- Sc2ZrTiP4 (P2/m, no. 10): r2SCAN meta-GGA Sc 3d orbital occupancy per atom 1.9, Zr 4d orbital occupancy per atom 3.0, Ti 3d orbital occupancy per atom 2.8, mean energy of the filled titanium 3d states measured from the Fermi level -2.80 eV, P 3p orbital occupancy per atom 4.0, mean energy of the filled phosphorus 3p states measured from the Fermi level -3.60 eV
- SrCa2Pt2 (P4/mbm, no. 127): r2SCAN meta-GGA Pt 5d orbital occupancy per atom 9.5, mean energy of the filled platinum 5d states measured from the Fermi level -2.71 eV
- Mg16InAl12 (I-43m): r2SCAN meta-GGA In 5s orbital occupancy per atom 1.4, mean energy of the filled indium 5s states measured from the Fermi level -4.50 eV, In 5p orbital occupancy per atom 1.9, mean energy of the filled indium 5p states measured from the Fermi level -4.62 eV, Al 3p orbital occupancy per atom 3.0, mean energy of the filled aluminum 3p states measured from the Fermi level -3.27 eV
- La2Au4ZnSi3 (P-4m2, no. 115): r2SCAN meta-GGA Zn 3d orbital occupancy per atom 10, mean energy of the filled zinc 3d states measured from the Fermi level -7.61 eV, Si 3p orbital occupancy per atom 3.1, mean energy of the filled silicon 3p states measured from the Fermi level -3.51 eV
- K2PdBr2Cl2 (Cmmm, no. 65): r2SCAN+rVV10 Cl 3p orbital occupancy per atom 5.6, occupied Cl 3p band centre relative to the VBM -2.61 eV
- InAlWO6 (P-31c, no. 163): r2SCAN meta-GGA W 5d orbital occupancy per atom 3.0, occupied W 5d band centre relative to the VBM -4.24 eV, O 2p orbital occupancy per atom 4.9, occupied O 2p band centre relative to the VBM -2.35 eV
- Mg5In8Sn (I-4, no. 82): r2SCAN meta-GGA Sn 5p orbital occupancy per atom 2.3, mean energy of the filled tin 5p states measured from the Fermi level -3.37 eV
- LaRh2B2C (I4/mmm, no. 139): r2SCAN meta-GGA B 2p orbital occupancy per atom 2.4, mean energy of the filled boron 2p states measured from the Fermi level -4.26 eV, C 2p orbital occupancy per atom 3.3, mean energy of the filled carbon 2p states measured from the Fermi level -4.01 eV